DFT results

1. hexagonal lanthanum sesquioxide, Ge incorporated on the La sublattice, charge -2, spin 1/2, about C1 symmetry, nucleus: La with 7 O at 2.33 to 3.15 Å, 3.71 Å from the atom with the most spin: r2SCAN on HSE06 geometries (remark: this charge is never the stable one; the isotropic part lacks core polarization) ¹³⁹La Fermi contact hyperfine coupling 15.5 MHz, anisotropic HF constant b of ¹³⁹La (defined by A∥ = a + 2b) 4.18 MHz